Simulation summary

Within DFT (PBE), RuZrSr₂O₆ (C2/m, No. 12) (uniaxial strain ε = -2.4% along [001]) is found to have a lattice parameter along the a axis of 9.856 Å, a length of lattice vector b of 5.786 Å, a lattice parameter c of 5.621 Å, a calculated density of 5.838 g cm⁻³, a ⟨dNN⟩ of 2.112 Å and a smallest first-neighbour distance of oxygen of 1.988 Å.
SiIn (P63mc) was studied in DFT (PBE), where its lattice parameter along the a axis equals 4.063 Å, its lattice parameter c equals 7.672 Å, its calculated density equals 4.327 g cm⁻³ and its ⟨dNN⟩ equals 2.588 Å.
Experimentally, AlN (F-43m) has a = 4.38 Å (zincblende, metastable polytype). Experimentally, AlN (2H, P63mc) has a density of 3.26 g/cm³. Within DFT (PBE), AlN (F4̄3m, No. 216) is found to have a lattice parameter along the a axis of 4.406 Å, a calculated density of 3.182 g cm⁻³, a ⟨dNN⟩ of 1.908 Å, a smallest first-neighbour distance of nitrogen of 1.908 Å and a longest N bond length in the first coordination shell of 1.908 Å.
LiBe2PbGe (P4/nmm) was studied in DFT (PBE), where its lattice parameter along the a axis equals 3.914 Å, its lattice parameter c equals 11.12 Å, its calculated density equals 5.946 g cm⁻³ and its ⟨dNN⟩ equals 2.561 Å.